Calculations on an O vacancy near the interface of amorphous SiO2 on amorphous InGaZnO4 (model 2) (5.4 Å into the amorphous SiO2 from interface 1, total charge 0, reaction: Si-Si + H2O → Si-OH + H-Si) with DFT-r2SCAN (remark: one path at one site in one model; may include a change elsewhere in the stack; not checked against measurements) yield an energy of the initial state relative to the neutral site alone and H2O in the gas of -0.57 eV, an energy of the transition state relative to the neutral site alone and H2O in the gas of 1.85 eV and an energy of the final state relative to the neutral site alone and H2O in the gas of -0.62 eV. With DFT-r2SCAN, we obtain for an O vacancy near the interface of SiO2 on the ±c polar faces of 4H-SiC (3.1 Å into the amorphous SiO2 from interface 1, the Si face, (0001), of 4H-SiC against SiO2, total charge 0, reaction: Si-Si + H2O → Si-OH + H-Si) (remark: one path at one site in one model; not checked against measurements) an energy of the initial state relative to the neutral site alone and H2O in the gas of -0.17 eV and an energy of the final state relative to the neutral site alone and H2O in the gas of -1.06 eV. Calculations on non-defect In-O bond near the interface of a-InGaZn4O7 covered by a-HfO2 (0.7 Å into the amorphous InGaZn4O7 from interface 2, total charge 0, reaction: among the atoms of In-O + H2O, a step that breaks Zn-O, O-Hf, Hf-O, Hf-O and O-H and forms In-O, Zn-O, Hf-O and O-H) with HISS (remark: one path at one site in one model; not checked against measurements) yield an energy of the initial state relative to the neutral site alone and H2O in the gas of -0.38 eV and an energy of the final state relative to the neutral site alone and H2O in the gas of -0.19 eV. Calculations on non-defect Al-O bond near the interface of a-In3GaZn2O8 covered by a-Al2O3 (2.8 Å into the amorphous Al2O3 from interface 2, total charge 0, reaction: Al-O + H2O → Al-OH + H-O) with DFT-HSE06 (remark: one path at one site in one model; the bonds that change differ from those named; may include a change elsewhere in the stack; not checked against measurements) yield an energy of the initial state relative to the neutral site alone and H2O in the gas of 0.20 eV, an energy of the transition state relative to the neutral site alone and H2O in the gas of 0.67 eV and an energy of the final state relative to the neutral site alone and H2O in the gas of 0.48 eV.